Simulation summary

## LiBa2CuBi2 [P-6m2]
PBEsol results
stiffness matrix element C44: 26.55 GPa
Poisson's ratio (Voigt–Reuss–Hill average): 0.217
aggregate compressional wave velocity VP: 3.189 km s⁻¹
transverse sound velocity vt of the polycrystalline aggregate: 1.917 km s⁻¹
Debye temperature from elastic constants: 201.6 K

## ScInN2 [R-3m], at 15 GPa
r2SCAN results
V/N: 11.3 Å3/atom